DFT results

When tantalum on the hafnium site (Ta_Hf) in ferroelectric orthorhombic HfO2 (net spin 1 μB at charge -2 and 0 μB at charge -3, in a metastable form at charge -3) is calculated with DD-r2SCAN (remark: one charge is never the lowest (negative U); such values missed their lab check), the vertical photoionisation energy for electron release from charge state -3 is 2.34 eV and the vertical transition energy for radiative hole capture, initial charge state -3 is 4.53 eV.